DFT results

r2SCAN meta-GGA predicts that an O atom (bonded to 2 In and 2 Ga; to 1 In and 2 Ga without the defect; 3.62 Å from the defect) at an O vacancy (charge +2; the missing O was bonded to 2 Ga and 1 Zn; nearest metals Zn at 1.6 Å, Ga at 2.3 Å, Ga at 2.3 Å, Ga at 2.6 Å and Ga at 3.2 Å) in amorphous InGaZnO4 (remark: not checked against measurements; a learned potential made the glass; without the cell's charged background, about 0.2 eV higher per unit of positive charge; with the core hole its sign may differ) has an initial-state O 1s binding-energy shift (relative to its element's mean in the defect-free film) of 0.58 eV and an initial-state O 1s binding-energy shift (relative to the same atom without the defect) of 0.52 eV. r2SCAN meta-GGA gives an O atom (bonded to 2 In and 2 Zn; 2.89 Å from the defect) at interstitial H (charge -1; as H on metal; nearest metals In at 1.8 Å, Ga at 2.3 Å, Ga at 2.7 Å, Zn at 2.8 Å and Zn at 3.0 Å) in amorphous In-Ga-Zn-O (In:Ga:Zn = 4:2:3) (remark: not checked against measurements; a learned potential made the glass; usually not the lowest form at this charge; without the cell's charged background, about 0.2 eV higher per unit of positive charge; with the core hole its sign may differ) an initial-state O 1s binding-energy shift (relative to its element's mean in the defect-free film) of -0.01 eV and an initial-state O 1s binding-energy shift (relative to the same atom without the defect) of -0.11 eV. r2SCAN meta-GGA predicts that an O atom (bonded to 1 In, 1 Ga and 2 Zn; to 1 In, 1 Ga and 1 Zn without the defect; 3.52 Å from the defect) at interstitial H (charge +1; as a hydroxyl; nearest metals Ga at 2.3 Å, Ga at 2.5 Å, Zn at 2.7 Å, Ga at 3.3 Å and In at 3.3 Å) in amorphous In-Ga-Zn-O (In:Ga:Zn = 2:1:2) (remark: not checked against measurements; a learned potential made the glass; includes a lasting rearrangement of the glass; without the cell's charged background, about 0.2 eV higher per unit of positive charge; with the core hole its sign may differ) has an initial-state O 1s binding-energy shift (relative to its element's mean in the defect-free film) of 0.36 eV and an initial-state O 1s binding-energy shift (relative to the same atom without the defect) of 0.56 eV. r2SCAN meta-GGA gives an O atom (bonded to 4 Zn; 3.29 Å from the defect) at an O vacancy holding one H (charge +1; as H on metal; the missing O was bonded to 1 In, 1 Ga and 1 Zn; nearest metals Ga at 1.8 Å, Zn at 2.0 Å, In at 2.5 Å, Zn at 3.3 Å and In at 3.8 Å) in amorphous In-Ga-Zn oxide (In:Ga:Zn = 5:1:6) (remark: not checked against measurements; a learned potential made the glass; without the cell's charged background, about 0.2 eV higher per unit of positive charge; with the core hole its sign may differ) an initial-state O 1s binding-energy shift (relative to its element's mean in the defect-free film) of 0.33 eV and an initial-state O 1s binding-energy shift (relative to the same atom without the defect) of 0.10 eV. r2SCAN meta-GGA gives an O vacancy holding one H (charge +1) in amorphous In-Ga-Zn-O (In:Ga:Zn = 3:2:1) (remark: not checked against measurements; a learned potential made the glass; without the cell's charged background, about 0.2 eV higher per unit of positive charge; with the core hole its sign may differ; some sites include a lasting rearrangement of the glass) an initial-state O 1s binding-energy shift (averaged over the O within 4 Å of the defect, relative to the same atoms without it, mean over 6 sites) of 0.16 eV, an initial-state O 1s binding-energy shift (averaged over the O within 4 Å of the defect, relative to the same atoms without it, lowest of 6 sites) of 0.01 eV and an initial-state O 1s binding-energy shift (averaged over the O within 4 Å of the defect, relative to the same atoms without it, highest of 6 sites) of 0.35 eV. r2SCAN meta-GGA predicts that an O atom (bonded to 4 Zn; 3.08 Å from the defect) at interstitial H (charge +1; as a hydroxyl; nearest metals Zn at 2.4 Å, Zn at 2.5 Å, Zn at 2.5 Å, Zn at 2.6 Å and Zn at 2.6 Å) in Ga-Zn-O in the amorphous phase (Ga:Zn at. ratio 1:5) (remark: not checked against measurements; a learned potential made the glass; without the cell's charged background, about 0.2 eV higher per unit of positive charge; with the core hole its sign may differ) has an initial-state O 1s binding-energy shift (relative to its element's mean in the defect-free film) of 0.15 eV and an initial-state O 1s binding-energy shift (relative to the same atom without the defect) of 0.09 eV. r2SCAN meta-GGA predicts that an O atom (bonded to 3 In and 1 Ga; 3.71 Å from the defect) at interstitial H (charge -1; as a hydroxyl; nearest metals Ga at 2.4 Å, Ga at 2.6 Å, Zn at 2.6 Å, In at 2.7 Å and In at 2.8 Å) in amorphous In-Ga-Zn oxide (In:Ga:Zn = 5:1:3) (remark: not checked against measurements; a learned potential made the glass; it may ionize in a larger cell; metals trap two of the electrons, and in HSE06 such forms are almost never as stable as charge +1; includes a lasting rearrangement of the glass; without the cell's charged background, about 0.2 eV higher per unit of positive charge; with the core hole its sign may differ) has an initial-state O 1s binding-energy shift (relative to its element's mean in the defect-free film) of 0.32 eV and an initial-state O 1s binding-energy shift (relative to the same atom without the defect) of 0.11 eV. r2SCAN meta-GGA gives an O atom (bonded to 1 In and 2 Ga; 3.32 Å from the defect) at interstitial H (charge +1; as a hydroxyl; nearest metals In at 2.4 Å, In at 2.6 Å, Ga at 2.7 Å, In at 3.1 Å and In at 3.3 Å) in amorphous In-Ga-Zn-O (In:Ga:Zn = 2:2:1) (remark: not checked against measurements; a learned potential made the glass; includes a lasting rearrangement of the glass; without the cell's charged background, about 0.2 eV higher per unit of positive charge; with the core hole its sign may differ) an initial-state O 1s binding-energy shift (relative to its element's mean in the defect-free film) of 0.28 eV and an initial-state O 1s binding-energy shift (relative to the same atom without the defect) of 0.22 eV. r2SCAN meta-GGA predicts that an O atom (bonded to 2 In, 1 Ga and 1 Zn; 3.39 Å from the defect) at an O vacancy holding one H (charge -1; as H on metal; the missing O was bonded to 2 In and 2 Zn; nearest metals Zn at 1.6 Å, In at 1.9 Å, Zn at 2.3 Å, In at 2.8 Å and Zn at 3.5 Å) in amorphous In-Ga-Zn oxide (In:Ga:Zn = 1:1:2) (remark: not checked against measurements; a learned potential made the glass; metals trap two of the electrons, and in HSE06 such forms are almost never as stable as charge +1; without the cell's charged background, about 0.2 eV higher per unit of positive charge; with the core hole its sign may differ) has an initial-state O 1s binding-energy shift (relative to its element's mean in the defect-free film) of 0.14 eV and an initial-state O 1s binding-energy shift (relative to the same atom without the defect) of -0.40 eV. r2SCAN meta-GGA predicts that an O atom (neighbours Zn at 1.91 Å (which has 4 O), In at 2.10 Å (6 O), In at 2.14 Å (5 O); 2.8 Å from the defect) at interstitial H (charge -1; as H on metal; nearest metals Zn at 1.7 Å, In at 1.9 Å, Zn at 2.3 Å, In at 2.7 Å and In at 3.3 Å) in amorphous In-Ga-Zn-O (In:Ga:Zn = 3:1:1) (remark: not checked against measurements; a learned potential made the glass; usually not the lowest form at this charge; includes a lasting rearrangement of the glass; without the cell's charged background, about 0.2 eV higher per unit of positive charge; with the core hole its sign may differ) has an initial-state O 1s binding-energy shift (relative to its element's mean in the defect-free film) of -0.70 eV and an initial-state O 1s binding-energy shift (relative to the same atom without the defect) of -0.26 eV. r2SCAN meta-GGA gives an O atom (bonded to 3 In; to 3 In and 1 Ga without the defect; 2.87 Å from the defect) at an O vacancy holding one H (charge -1; as H on metal; the missing O was bonded to 1 In and 2 Ga; nearest metals Zn at 1.7 Å, In at 1.8 Å, In at 2.3 Å, In at 2.4 Å and Ga at 3.5 Å) in amorphous In-Ga-Zn-O (In:Ga:Zn = 4:1:1) (remark: not checked against measurements; a learned potential made the glass; metals trap two of the electrons, and in HSE06 such forms are almost never as stable as charge +1; without the cell's charged background, about 0.2 eV higher per unit of positive charge; with the core hole its sign may differ) an initial-state O 1s binding-energy shift (relative to its element's mean in the defect-free film) of -0.38 eV and an initial-state O 1s binding-energy shift (relative to the same atom without the defect) of -0.13 eV. r2SCAN meta-GGA gives an O atom (bonded to 1 In, 1 Ga and 2 Zn; 3.42 Å from the defect) at an O vacancy (charge +2; the missing O was bonded to 1 In, 1 Ga and 2 Zn; nearest metals Zn at 2.3 Å, In at 2.7 Å, Zn at 2.7 Å, Ga at 2.9 Å and Ga at 3.3 Å) in amorphous In-Ga-Zn-O (In:Ga:Zn = 3:1:2) (remark: not checked against measurements; a learned potential made the glass; without the cell's charged background, about 0.2 eV higher per unit of positive charge; with the core hole its sign may differ) an initial-state O 1s binding-energy shift (relative to its element's mean in the defect-free film) of 0.48 eV and an initial-state O 1s binding-energy shift (relative to the same atom without the defect) of 0.02 eV.